Compound  Space group  Theory  Result
Mg8CuGa2  C2/m  DFT (r2SCAN)  bare intraband plasma frequency ħω_p 5.44 eV; smallest principal value of unscreened ħω_p 5.23 eV; lowest plasmon energy 12.12 eV; plasmonic quality factor −ε1/ε2 at 633 nm 0.73; solar absorptance of an opaque sample 24 %; T_lum (film thickness 10 nm) 13 %
Pt2HfSn  Cmcm  DFT (r2SCAN)  bare intraband plasma frequency ħω_p 4.33 eV; smallest principal value of unscreened ħω_p 3.64 eV; lowest plasmon energy 12.98 eV; solar absorptance of an opaque sample 45 %; T_lum (film thickness 10 nm) 23 %; hyperbolic spectral bandwidth Δ(ħω) 0.00 eV
TiMoZn4  No. 216  DFT (r2SCAN)  bare intraband plasma frequency ħω_p 2.64 eV; lowest plasmon energy 15.91 eV; solar absorptance of an opaque sample 43 %; T_lum (film thickness 10 nm) 18 %; mean imaginary part of the interband dielectric function from 800 to 2500 nm 38
Th4GeAsSe2  No. 10  r2SCAN+rVV10  bare intraband plasma frequency ħω_p 4.91 eV; lowest plasmon energy 13.45 eV; solar absorptance of an opaque sample 47 %; T_lum (film thickness 10 nm) 58 %; hyperbolic spectral bandwidth Δ(ħω) 0.00 eV; mean imaginary part of the interband dielectric function from 800 to 2500 nm 16
SrSnBi  No. 8  r2SCAN+rVV10  bare intraband plasma frequency ħω_p 2.31 eV; smallest principal value of unscreened ħω_p 1.21 eV; lowest plasmon energy 11.59 eV; plasmonic quality factor −ε1/ε2 at 633 nm 0.07; solar absorptance of an opaque sample 45 %; T_lum (film thickness 10 nm) 27 %
Mg2Ag3  No. 12  DFT (r2SCAN)  bare intraband plasma frequency ħω_p 7.87 eV; smallest principal value of unscreened ħω_p 7.64 eV; lowest plasmon energy 8.29 eV; plasmonic quality factor −ε1/ε2 at 633 nm 1.3; solar absorptance of an opaque sample 19 %; T_lum (film thickness 10 nm) 31 %
Y5Ni2Cu  No. 140  DFT (r2SCAN)  bare intraband plasma frequency ħω_p 2.26 eV; lowest plasmon energy 12.59 eV; plasmonic quality factor −ε1/ε2 at 633 nm 0.31; solar absorptance of an opaque sample 39 %; T_lum (film thickness 10 nm) 29 %; hyperbolic spectral bandwidth Δ(ħω) 0.00 eV
Sc4GeS2  No. 63  DFT (r2SCAN)  bare intraband plasma frequency ħω_p 2.41 eV; smallest principal value of unscreened ħω_p 1.98 eV; lowest plasmon energy 17.48 eV; solar absorptance of an opaque sample 52 %; T_lum (film thickness 10 nm) 37 %; hyperbolic spectral bandwidth Δ(ħω) 0.00 eV